With HISS, we obtain for the (001) surface of SnZnGe2O6 (space group C2/c) (10.6 Å film) (remark: doubtful: it includes the strain energy of another functional's geometry) an E_surf of 0.57 J m⁻².